[DFT (LDA)] wurtzite GaN containing 25 at.% lanthanum relative to total cations, 0 GPa, Ga₃₆La₁₂N₄₈ quasirandom supercell, single configuration, one polar domain (remark: not checked against measurements): stress-form piezoelectric constant (e33) = 1.18 C/m2, stress-form piezoelectric constant (e31) = -0.85 C/m2, stress-form piezoelectric constant (e15) = -0.60 C/m2, substrate-clamped piezoelectric coefficient (e31,f) = -1.35 C/m2
[HSE06 on r2SCAN geometries] amorphous indium gallium oxide with an atomic In:Ga ratio of 3:1, O atom (bonded to 4 In; to 4 In and 1 Ga without the defect; 3.04 Å from the defect) at interstitial H (charge -1; as a hydroxyl; nearest metals Ga at 2.5 Å, Ga at 2.5 Å, In at 2.5 Å, In at 2.6 Å and In at 2.7 Å) (remark: such values missed their lab check; a learned potential made the glass; metals trap two of the electrons, and in HSE06 such forms are almost never as stable as charge +1): oxygen-17 quadrupolar coupling C_Q = 4.18 MHz